Crystal	Symmetry	System	Method	Mean radial displacement of the defect's first coordination shell (positive outward) [Å]	Maximum atomic displacement in the host lattice [Å]
HfZrAl	Ima2	neutral Hf_Zr, 24-atom cell	DFT-LDA	-0.005	0.019
CuAl7	Cmmm	neutral Al vacancy (next to 11 Al and 1 Cu), 32-atom cell	DFT (PBE)	-0.064	0.120
SnSb₂S₂Te₂	R3̄m	neutral V_Sb, 28-atom cell	r2SCAN meta-GGA	-0.265	0.505
In₅P₃Sb₂	Cm	neutral V_P (site 3 of 3), 30-atom cell	r2SCAN meta-GGA	-0.153	0.650
GaAlAsSb	Pm	neutral V_As (site 2 of 2), 32-atom cell	DFT (PBEsol)	-0.182	1.270
Nb2W3Mo2	R3m	neutral W-on-Mo antisite (next to 4 Nb and 4 W), 28-atom cell	DFT (PBEsol)	0.004	0.007
Ge₃Si₃N₈	Pm	neutral V_Ge (site 2 of 3), 28-atom cell	DFT (PBEsol)	0.066	0.146
YSc₂InN₄	P2/m	neutral In_Sc (site 2 of 2), 32-atom cell	DFT (PBEsol)	0.054	0.065
W2Mo3C5	P-6m2	neutral W vacancy, 40-atom cell	DFT (PBE)	0.086	0.109
VTaC₂	R3̄m	neutral Vac_Ta, 28-atom cell	r2SCAN meta-GGA	0.014	0.159
BeZn₃S₄	R3m	neutral Zn_Be, 32-atom cell	r2SCAN meta-GGA	0.135	0.161
Bi₃Te₂Se	P3m1	neutral Se_Te (site 4 of 4), 36-atom cell	PBE+D3(BJ)	-0.089	0.096
Zn₆S₃SeTe₂	Pmm2	neutral V_S (site 1 of 3), 24-atom cell	DFT (PBEsol)	0.027	0.766
Ge₄SSe₂Te	R3m	neutral V_Ge (site 4 of 4), 32-atom cell	DFT (PBE)	0.103	0.459
Mo₂Se₃Te	P3m1	neutral V_Se (site 3 of 3), 24-atom cell	PBE+D3(BJ)	-0.036	0.047
ZrMoS₃Te	P3m1	neutral V_S (site 1 of 6), 36-atom cell	PBE+D3(BJ)	0.368	1.475
Ta₂O₅	Pbam	neutral V_O (site 3 of 3), 28-atom cell	r2SCAN meta-GGA	-0.247	0.434
In5NP2As2	Cm	neutral In vacancy (site 2 of 5), 30-atom cell	r2SCAN meta-GGA	0.522	0.818
NiSbSe₄	P2/m	neutral Sb_Ni, 24-atom cell	DFT (PBEsol)	0.302	0.343
TiZrCN	P4/mmm	neutral V_N, 32-atom cell	r2SCAN meta-GGA	0.132	0.169
NbC	P6₃/mmc	neutral V_Nb, 36-atom cell	DFT (PBE)	0.043	0.070
Hf₃TaSi₈	C222	neutral V_Si (next to 4 Hf, 9 Si and 1 Ta), 24-atom cell	r2SCAN meta-GGA	-0.019	0.092
Mg5In	P-62m	neutral Mg vacancy (next to 2 In and 10 Mg), 36-atom cell	DFT (PBE)	-0.038	0.079
CaHfCd₆	P4/mmm	neutral V_Cd (site 1 of 2), 32-atom cell	DFT (PBEsol)	0.006	0.252
Ru₄PdNi₃Si₄	Pm	neutral V_Ru (site 1 of 4), 24-atom cell	r2SCAN meta-GGA	-0.039	0.260
antifluorite Rb2Te	Fm-3m	neutral Te vacancy, 24-atom cell	DFT (PBEsol)	0.061	0.061
Li₂MnCl₄	Fmmm	neutral Li_Mn, 28-atom cell	DFT (PBE)	0.057	0.127
AlGa3As4	Pm-3m	neutral Ga vacancy, 32-atom cell	DFT (PBE)	0.110	0.129
Mg₂SnSiN₄	I4̄	neutral V_Si, 40-atom cell	DFT (PBE)	0.433	0.436
HfNbS₄	P3̄m1	neutral V_S (next to 3 Hf), 24-atom cell	r2SCAN+D3(BJ)	-0.003	0.026
cubic double perovskite Ba₂ZnWO₆	-	neutral Zn_W, 40-atom cell	r2SCAN meta-GGA	0.138	0.138
cubic perovskite SrCrO₃	Pm3̄m	neutral V_O, 40-atom cell	DFT (PBE)	0.142	0.142